Q: What does r2SCAN+rVV10 give for a gain peak (mostly the symmetric C-H stretch of CH3 bonded to C) in the infrared difference spectrum (after less before, reacting groups only, field normal to the surface, 20 cm-1 line width) of the step Pt(MeCp)Me3 → Pt(MeCp)Me2* + Me* on Ru(0001), with a quarter layer of O in hcp hollows (2×2) (cell area 1.0 nm²) (remark: not checked against measurements; the product may have lower forms)?
A: The IR intensity gain per cell, expressed as a single line of equal peak height is 11 km/mol.

Task: estimate the r2SCAN+rVV10 result for a gain peak (mostly the O-H stretch of weakly hydrogen-bonded OH bonded to Si; the highest in wavenumber of 3 such) in the infrared difference spectrum (after less before, reacting groups only, field normal to the surface, 20 cm-1 line width) of the step O-MoOCl3* + H → O-MoOCl2* + HCl (earlier: MoOCl4 binds at O-H and loses Cl as HCl) on α-cristobalite SiO2(101) with a single-silanol density of 4.9 nm⁻² (cell area 1.6 nm²) (remark: not checked against measurements; the product may have lower forms).
Answer: IR intensity gain per cell, expressed as a single line of equal peak height 14 km/mol

Q: What does r2SCAN+rVV10 give for a gain peak (mostly the O-H stretch of OH bonded to Hf and Zr) in the infrared difference spectrum (after less before, reacting groups only, field normal to the surface, 20 cm-1 line width) of the step O-H* + ZrCl4 → O-ZrCl3* + HCl on hydroxyl-terminated monoclinic HfO2(-111) with 2.3 terminal and 2.3 bridged OH per nm² (cell area 1.3 nm²) (remark: not checked against measurements; the product may have lower forms)?
A: The IR intensity gain per cell, expressed as a single line of equal peak height is 1.3 km/mol.

Task: estimate the r2SCAN+rVV10 result for a gain peak (mostly the antisymmetric C-H stretch of CH3 bonded to O) in the infrared difference spectrum (after less before, reacting groups only, field normal to the surface, 20 cm-1 line width) of the step Si-H* + Hf(OMe)4 → Si-Hf(OMe)3* + MeOH on H–Si(100)(2×1) with one Si–H bond per dimer atom (cell area 1.2 nm²) (remark: not checked against measurements; the product may have lower forms).
Answer: IR intensity gain per cell, expressed as a single line of equal peak height 53 km/mol

Q: What does r2SCAN+rVV10 give for a gain peak (mostly the symmetric C-H stretch of CH3 bonded to N) in the infrared difference spectrum (after less before, reacting groups only, field normal to the surface, 20 cm-1 line width) of the step O-H* + Hf(NMe2)4 → O-Hf(NMe2)3* + HNMe2 on (OH + H)/AlN(10-10) at full coverage (one OH atop each surface Al, one H atop each surface N) (cell area 0.9 nm²) (remark: not checked against measurements; noisy force constants; the product may have lower forms)?
A: The IR intensity gain per cell, expressed as a single line of equal peak height is 83 km/mol.

Task: estimate the r2SCAN+rVV10 result for a gain peak (mostly the bend of NH bonded to Ru and Si) in the infrared difference spectrum (after less before, reacting groups only, field normal to the surface, 20 cm-1 line width) of the step N-H* + RuCp2 → N-Ru(C5H5)* + CpH on β-Si3N4(0001) functionalized with NH2 at 6.0/nm² and NH at 6.0/nm² (cell area 1.5 nm²) (remark: not checked against measurements; the product may have lower forms).
Answer: IR intensity gain per cell, expressed as a single line of equal peak height 40 km/mol

Q: What does r2SCAN+rVV10 give for a gain peak (mostly the O-H stretch of hydrogen-bonded OH bonded to two Al and Hf) in the infrared difference spectrum (after less before, reacting groups only, field normal to the surface, 20 cm-1 line width) of the step O-H* + O-Hf(OH)3* → (O)2Hf(OH)2* + H2O (earlier: HfCl4 binds at O-H and loses Cl as HCl, then H2O replaces the grafted group's Cl with OH, releasing HCl (three times)) on hydroxylated alpha-Al2O3 (0001) carrying 15.3 × 10¹⁴ bridging OH/cm² (cell area 1.4 nm²) (remark: not checked against measurements; the product may have lower forms)?
A: The IR intensity gain per cell, expressed as a single line of equal peak height is 1.1 km/mol.